crystal, space group, case, theory, E_strained − E_unstrained [meV per atom], applied uniaxial stress (σ > 0 for tension) [GPa]
Sc3AlN4, R-3m, "-2.4% uniaxial strain along [0001], other dimensions held", DFT (PBEsol), 9.288, -11.60